First-principles data

With TASK, we obtain for oxygen vacancy near the a-La2O3/a-HfO2 interface (d = 5.4 Å from interface 1 into a-HfO2, local coordination 3 × Hf) (remark: one site in one model; a metastable level in HSE06; not converged with the cell's size; the same calculation in HSE06 missed its lab check) an ε(+1/0) − E_VBM, a-La2O3 of 3.22 eV.
Calculations on an O atom (bonded to 1 In and 2 Ga at 1.85 to 2.26 Å) in amorphous In-Ga-O with In:Ga = 2:1 (quenched sample no. 3, free of defects) with r2SCAN with semicore states (remark: such values missed their lab check; a learned potential made the glass) yield a C_Q(¹⁷O) of 3.03 MHz.
Calculations on the 11 O atoms (those within 4 Å of the defect) at interstitial H (charge -1; as H on metal; nearest metals In at 1.9 Å, In at 2.7 Å, In at 2.9 Å, In at 3.1 Å and In at 3.2 Å) in amorphous In2O3 with r2SCAN (remark: not checked against measurements; a learned potential made the glass; usually not the lowest form at this charge; without the cell's charged background, about 0.2 eV higher per unit of positive charge) yield a mean O 1s ΔBE (initial state, same atoms, defective minus defect-free) of -0.08 eV.
With G0W0@ωB97X-D3(BJ)//ωB97X-D3(BJ), we obtain for gaseous SiMe2(NHtBu) (name: (tert-butylamido)dimethylsilicon) (remark: not checked against measurements) an IE of occupied level 7, numbered from the top with degenerate levels merged of 12.2 eV, an IE of occupied level 8, numbered from the top with degenerate levels merged of 12.4 eV, an IE of occupied level 9, numbered from the top with degenerate levels merged of 13.2 eV, an IE of occupied level 10, numbered from the top with degenerate levels merged of 13.6 eV, an IE of occupied level 11, numbered from the top with degenerate levels merged of 13.9 eV and an IE of occupied level 12, numbered from the top with degenerate levels merged of 14.3 eV.
Calculations on the band of the skeletal bend at C bonded to Mo and O (mixed with the skeletal bend at Mo bonded to three Al and five C; the 2nd highest in wavenumber of 4 such; 4 modes per cell) at the reacting site after the step Mo(CO)6 → Mo(CO)5* + CO* on bare Al(111) (1.1 nm² cell) with rev-vdW-DF2 (remark: such values missed their lab check in r2SCAN+rVV10; the product may have lower forms) yield a mean harmonic wavenumber weighted by IR intensity of 477 1/cm.
Calculations on the surface reaction Ti(CH3)Cl3(a) → TiCl3(a) + CH3(a) on Al-terminated Al3Ti(110) with Ti preadsorbed at 17.9 atoms nm⁻² (slab cell with a surface area of 1.4 nm²) with RPBE//rev-vdW-DF2 (remark: the saddle has no imaginary mode on a rigid slab; the surface itself rearranges) yield a transition-state energy relative to the gas-phase reactant of -4.44 eV.
With PBE0-D3(BJ)//ωB97X-D3(BJ), we obtain for the product complex of the gas-phase ligand exchange In(C2H5)2(CH3) + Zn(C2H5)2 → In(C2H5)3 + Zn(C2H5)(CH3) (singlet) (remark: not checked against measurements) a relative enthalpy at 298 K (vs. separated reactants) of -29.9 kJ mol⁻¹.
With r2SCAN, we obtain for an In atom (bonded to 5 O; 4.00 Å from the defect) at an O vacancy holding two H (charge +2; as one H on metal and a hydroxyl; the missing O was bonded to 3 In and 1 Ga; nearest metals In at 2.1 Å, Ga at 2.2 Å, In at 2.2 Å, In at 2.5 Å and In at 3.4 Å) in amorphous In-Ga-O with In:Ga = 3:1 (remark: such values missed their lab check, which had only other elements; a learned potential made the glass) a ¹¹⁵In quadrupolar coupling constant C_Q of 294 MHz and an electric field gradient asymmetry parameter of 0.32.
Calculations on interstitial Au in ScAl7N8 (Cm) (an ordered alloy, in the growth that favours it most, with chemical potentials relative to the elements of 0 eV for Au) with r2SCAN with HSE06 band edges (remark: a lower state may be missing; not checked against measurements) yield an E_form at the VBM (q = +2) of 3.15 eV, an E_form at the VBM (q = +1) of 3.12 eV, an E_form at the VBM (q = 0) of 7.12 eV, an E_form at the VBM (q = -1) of 10.99 eV, an E_form at the VBM (q = -2) of 16.17 eV and an E_form at the VBM (q = -3) of 21.57 eV.
Calculations on a nearest-neighbor C_B–Si_B pair in h-BN (P6_3/mmc) (at the measured lattice, charge +1, C1 symmetry, atom: the defect's C, with 3 N as neighbours) with PBEsol yield a largest wavenumber from the one-atom partial Hessian (rest of the lattice frozen) of 1247 1/cm.
Calculations on the reaction MoO2(acac)2* → MoO(acac)2* + O* on Mo(110) precovered with 9.1 CO per nm² (1.75 nm² cell, acac: acetylacetonate) with RPBE//rev-vdW-DF2 (remark: the barrier may be too high, as the path starts above the reactants' lowest state; the reactant is unbound in this method, so this means little) yield a forward activation barrier from the adsorbed reactant of 1.25 eV.
Calculations on the removal of one surface atom as Pd(g) on Pd(111) + 15.3 Br/nm² (adsorbed on the bare surface) (0.79 nm² slab cell) with RPBE//r2SCAN+rVV10 (remark: not checked against measurements; a rebuilt layer, which a real surface needn't reach; an upper bound; its electronic state is in doubt; r2SCAN+rVV10's magnetism here may be an artefact) yield an E_rem, lowest value among the sites found, any ligands sourced from the surface of 3.28 eV.